Calculated properties

According to DFT (r2SCAN), high-temperature clinoenstatite (MgSiO3) (C2/c) (at 600 K) has a lattice thermal conductivity (a) of 3.7 W/(m K), a lattice thermal conductivity (b) of 3.3 W/(m K) and a lattice thermal conductivity (c) of 6.3 W/(m K).

According to DFT (r2SCAN), SnSi2S6 (C2/c) has a rms displacement at 298 K (S, a) of 0.121 Å, a rms displacement at 298 K (S, b) of 0.127 Å and a rms displacement at 298 K (S, c) of 0.120 Å.